DFT results

At the HSE06 hybrid DFT level, Ru replacing Zr in baddeleyite (zirconium oxide) (charge -3, spin 1/2, about C1 symmetry, nucleus: Ru with 4 O at 1.98 to 2.13 Å and 2 Zr at 2.68 to 2.79 Å, part of the defect and with the most spin) (remark: transition-metal guests' couplings missed their lab check; this charge is never the stable one; the orbital term is left out, and may be large) shows a ¹⁰¹Ru HFC tensor eigenvalue with the smallest absolute value of -1.44 MHz, an intermediate-magnitude principal value of the ¹⁰¹Ru hyperfine tensor of 20.9 MHz, a largest-magnitude principal value of the ¹⁰¹Ru hyperfine tensor of 109 MHz and an A_iso,cp(¹⁰¹Ru) of 21.7 MHz.